Calculated properties

Formula & Symmetry & Case & Method & Remark & Result \\
\hline
C16H6Cl2N4 & P21/c & at 4 gigapascals & rVV10 & - & lowest optical phonon at the zone centre (negative if imaginary) 30.97 cm⁻¹ \\
BaSrRhGe & R3m & - & PET-OMat-S (machine-learned potential) & - & lowest optical phonon at the zone centre (negative if imaginary) 53.05 cm⁻¹ \\
Mg2Y2MnS6 & C2/m & - & MACE-MPA-0 (machine-learned potential) & - & lowest optical phonon at the zone centre (negative if imaginary) -64.49 cm⁻¹ \\
GeSiO4 & I41md & (001)-plane biaxial strain: +1.5% & GGA-PBEsol & - & lowest optical phonon at the zone centre (negative if imaginary) 188.6 cm⁻¹; mean electronic relative permittivity 3.944; long-wavelength refractive index (mean over directions) 1.986; birefringence (extraordinary less ordinary index) 0.060 \\
TiPt2Al & P4/mmm & (001)-plane biaxial strain: -2% & HSE & - & lowest optical phonon at the zone centre (negative if imaginary) 79.88 cm⁻¹ \\
Sm2YMn4Sn4 & Immm & - & PET-OMat-S (machine-learned potential) & - & lowest optical phonon at the zone centre (negative if imaginary) 42.94 cm⁻¹ \\
Nb6GaPt & Pm-3 & - & SevenNet-0 (machine-learned potential) & - & lowest optical phonon at the zone centre (negative if imaginary) 98.34 cm⁻¹ \\
CoAg2PdIn2 & P3m1 & - & PET-OMat-S (machine-learned potential) & - & lowest optical phonon at the zone centre (negative if imaginary) 72.29 cm⁻¹ \\
SrO6Br2 & C2/c & - & SevenNet-0 (machine-learned potential) & - & lowest optical phonon at the zone centre (negative if imaginary) 29.64 cm⁻¹ \\
Mg2HgS2Te & Cm & - & PET-MAD-S 1.6 (machine-learned potential) & - & lowest optical phonon at the zone centre (negative if imaginary) 32.75 cm⁻¹ \\
Y3CuAg2Ga3 & P-62m & - & PET-MAD-S 1.6 (machine-learned potential) & - & lowest optical phonon at the zone centre (negative if imaginary) 73.92 cm⁻¹ \\
Pb4Ga4GeS12 & P-421c & +3.6% equibiaxial strain in (001), other strain components zero & GGA-PBEsol & - & lowest optical phonon at the zone centre (negative if imaginary) 22.33 cm⁻¹ \\
Zr4CuIn3 & P4/mmm & - & SevenNet-0 (machine-learned potential) & - & lowest optical phonon at the zone centre (negative if imaginary) 44.83 cm⁻¹ \\
Pd2CuGa & P4/mmm & (001)-plane biaxial strain: -1.6% & GGA-PBEsol & - & lowest optical phonon at the zone centre (negative if imaginary) 120.3 cm⁻¹ \\
Pt2NiPdO8 & P-1 & - & rVV10 & - & lowest optical phonon at the zone centre (negative if imaginary) 120.8 cm⁻¹ \\
Tl2SnBr6 & Fm-3m & - & GGA-PBEsol & - & lowest optical phonon at the zone centre (negative if imaginary) -33.94 cm⁻¹ \\
W2Ir3Ru3 & P-3m1 & - & MACE-MPA-0 (machine-learned potential) & - & lowest optical phonon at the zone centre (negative if imaginary) 94.18 cm⁻¹ \\
W2MoRh & R-3m & - & GGA-PBEsol & - & lowest optical phonon at the zone centre (negative if imaginary) -43.71 cm⁻¹ \\
CS2 (carbon bisulfide) & P42/mnm & at 2 gigapascals & rev-vdW-DF2 & doubtful: the result may have an error that comes from the set-up or the analysis & lowest optical phonon at the zone centre (negative if imaginary) 11.22 cm⁻¹ \\
WTaSi4C6 & P3m1 & - & SevenNet-0 (machine-learned potential) & - & lowest optical phonon at the zone centre (negative if imaginary) 49.53 cm⁻¹ \\
Ag4Au5Mn & P2/m & - & PET-OMat-S (machine-learned potential) & not the ground state & lowest optical phonon at the zone centre (negative if imaginary) 39.85 cm⁻¹ \\
Co2FeNi3 & P4/mmm & - & GGA-PBEsol & - & lowest optical phonon at the zone centre (negative if imaginary) 113.8 cm⁻¹ \\
RuCu3Al3 & R3m & - & PET-OMat-S (machine-learned potential) & - & lowest optical phonon at the zone centre (negative if imaginary) 51.15 cm⁻¹ \\
Ag2FeCuBi2O8 & P-4 & - & GGA-PBEsol & - & lowest optical phonon at the zone centre (negative if imaginary) 35.68 cm⁻¹ \\